Computed values

We ran PET-OMAD-S (machine-learned potential) on orthorhombic Cu₂GaAlSe₄ [Aem2] and found that its B0 is 66 GPa.

We ran PET-MAD-S 1.6 (machine-learned potential) on tetragonal CaHfN₂ [I4₁/amd] and found that its B0 is 170 GPa.